Computed values

We ran PBEsol on the (11-20) facet of ordered In0.5Ga0.5Sb (space group P3m1) (film thickness 4.5 Å) (remark: doubtful: it includes the strain energy of another functional's geometry) and found that its surface energy σ is 0.37 J/m².